{"compound": "3C-SiC", "space_group": "F-43m", "system": "substitutional oxygen impurity at the carbon site (O_C), q = +2", "method": "HSE06 (partly with r2SCAN force constants) + T-matrix", "remark": "not checked against measurements; the defect's scattering is probably a little low; a weak resonance can come from the cell's size", "resonant phonon-scattering frequency [THz]": 6.1}
{"compound": "GaSb (gallium antimonide)", "system": "substitutional aluminum impurity at the gallium site (Al_Ga), electrically neutral", "method": "r2SCAN + T-matrix", "remark": "not checked against measurements", "resonant phonon-scattering frequency [THz]": 2.6}
{"compound": "wurtzite AlN", "space_group": "P63mc", "system": "Y on Al's site, neutral", "method": "PBEsol (partly with r2SCAN force constants) + T-matrix", "remark": "not checked against measurements", "resonant phonon-scattering frequency [THz]": 3.6}
{"compound": "C", "space_group": "Fd-3m", "system": "interstitial B, charge +1", "method": "PBEsol (partly with r2SCAN force constants) + T-matrix", "remark": "not checked against measurements; from a small supercell, whose images affect the defect strongly", "resonant phonon-scattering frequency [THz]": 7.3}
{"compound": "MgO (magnesium oxide)", "system": "substitutional iron impurity at the magnesium site (Fe_Mg), charge state +1, 5 unpaired electrons", "method": "r2SCAN + T-matrix", "remark": "not checked against measurements; the defect's scattering is probably a little low; a weak resonance can come from the cell's size; leaves out scattering by the defect's spin or reorientation", "resonant phonon-scattering frequency [THz]": 5.9}
{"compound": "GaAs (gallium arsenide)", "system": "molybdenum in an interstitial position (Mo_i), electrically neutral", "method": "r2SCAN + T-matrix", "remark": "not checked against measurements", "resonant phonon-scattering frequency [THz]": 3.8}
{"compound": "c-BP", "system": "substitutional aluminum impurity at the boron site (Al_B), electrically neutral", "method": "r2SCAN + T-matrix", "remark": "not checked against measurements", "resonant phonon-scattering frequency [THz]": 6.1}
{"compound": "β-Si3N4", "space_group": "P63/m", "system": "Sn on Si's site, charge -2, Sn relaxed off the site, like an interstitial beside a vacancy", "method": "r2SCAN + T-matrix", "remark": "not checked against measurements; the defect's scattering is probably a little low; a weak resonance can come from the cell's size; this method makes the pure crystal's conductivity far too high", "resonant phonon-scattering frequency [THz]": 3.2}
{"compound": "zinc-blende GeSi", "space_group": "F-43m", "system": "Ni on Si's site, ordered model, neutral", "method": "PBEsol (partly with r2SCAN force constants) + T-matrix", "remark": "not checked against measurements; rough, as its electronic state depends on the k-points; the real, disordered material conducts heat much less well; the force constants are rough; sensitive to a small gap between the defect's levels", "resonant phonon-scattering frequency [THz]": 1.0}
{"compound": "zinc-blende InP", "space_group": "F-43m", "system": "interstitial Cu, charge +1", "method": "PBEsol (partly with r2SCAN force constants) + T-matrix", "remark": "not checked against measurements; the defect's scattering is probably a little low; a weak resonance can come from the cell's size; rough, as an atom is too loosely held to be harmonic", "resonant phonon-scattering frequency [THz]": 0.83}
{"compound": "AlSb (aluminum antimonide)", "system": "substitutional carbon impurity at the aluminum site (C_Al), q = +1", "method": "HSE06 (partly with r2SCAN force constants) + T-matrix", "remark": "not checked against measurements; the defect's scattering is probably a little low; a weak resonance can come from the cell's size", "resonant phonon-scattering frequency [THz]": 3.2}
{"compound": "AlAs (aluminum arsenide)", "system": "substitutional tungsten impurity at the aluminum site (W_Al), charge state +1, 2 unpaired electrons", "method": "HSE06 (partly with r2SCAN force constants) + T-matrix", "remark": "not checked against measurements; the defect's scattering is probably a little low; a weak resonance can come from the cell's size; leaves out scattering by the defect's spin or reorientation", "resonant phonon-scattering frequency [THz]": 1.9}
{"compound": "rutile GeO2", "system": "substitutional yttrium impurity at the germanium site (Y_Ge), q = -1", "method": "PBEsol (partly with r2SCAN force constants) + T-matrix", "remark": "not checked against measurements; the defect's scattering is probably a little low; a weak resonance can come from the cell's size; rough, as an atom is too loosely held to be harmonic", "resonant phonon-scattering frequency [THz]": 0.77}
{"compound": "Si", "system": "carbon in an interstitial position (C_i), electrically neutral", "method": "r2SCAN + T-matrix", "remark": "not checked against measurements; rough, as its electronic state depends on the k-points; rough, as an atom is too loosely held to be harmonic", "resonant phonon-scattering frequency [THz]": 2.8}
{"compound": "InN (indium nitride)", "system": "hydrogen in an interstitial position (H_i), q = +1", "method": "PBEsol (partly with r2SCAN force constants) + T-matrix", "remark": "not checked against measurements; the defect's scattering is probably a little low; a weak resonance can come from the cell's size; from a small supercell, whose images affect the defect strongly; the host's gap nearly or wholly closes in this functional; rough, as an atom is too loosely held to be harmonic", "resonant phonon-scattering frequency [THz]": 2.1}
{"compound": "GaN (gallium nitride)", "system": "substitutional selenium impurity at the nitrogen site (Se_N), q = +1", "method": "PBEsol (partly with r2SCAN force constants) + T-matrix", "remark": "not checked against measurements; the defect's scattering is probably a little low; a weak resonance can come from the cell's size", "resonant phonon-scattering frequency [THz]": 3.1}
{"compound": "ZnInGaO4 (zinc indium gallium oxide)", "space_group": "R3m", "system": "substitutional sodium impurity at the gallium site (Na_Ga), ordered approximant, net defect charge -2 e", "method": "PBEsol (partly with r2SCAN force constants) + T-matrix", "remark": "not checked against measurements; the defect's scattering is probably a little low; a weak resonance can come from the cell's size; the real, disordered material conducts heat much less well", "resonant phonon-scattering frequency [THz]": 2.1}
{"compound": "GaP (gallium phosphide)", "system": "zinc in an interstitial position (Zn_i), q = +2", "method": "r2SCAN + T-matrix", "remark": "not checked against measurements; the defect's scattering is probably a little low; a weak resonance can come from the cell's size", "resonant phonon-scattering frequency [THz]": 2.2}
{"compound": "cubic BN", "system": "substitutional arsenic impurity at the nitrogen site (As_N), electrically neutral", "method": "HSE06 (partly with r2SCAN force constants) + T-matrix", "remark": "not checked against measurements", "resonant phonon-scattering frequency [THz]": 8.3}
{"compound": "alpha-Al2O3", "space_group": "R-3c", "system": "Pb on Al's site, charge +1", "method": "HSE06 (partly with r2SCAN force constants) + T-matrix", "remark": "not checked against measurements; the defect's scattering is probably a little low; a weak resonance can come from the cell's size", "resonant phonon-scattering frequency [THz]": 3.2}